DFT results

TiSi₂ (Fddd), Hᵢ diffusion, with a the shortest axis and c the longest, at the highest saddle for diffusion within the (001) plane, H next to 2 Si and 1 Ti; DFT-r2SCAN; vibrational energy ħω of H in the fixed host (lower of two modes across the path): 186 meV; vibrational energy ħω of H in the fixed host (higher of two modes across the path): 187 meV
Ti₂N (P4₂/mnm), interstitial hydrogen atom, most stable site, H next to 4 Ti; DFT-r2SCAN; vibrational energy ħω of H in the fixed host (lowest of three modes): 79 meV; vibrational energy ħω of H in the fixed host (middle of three modes): 161 meV; vibrational energy ħω of H in the fixed host (highest of three modes): 161 meV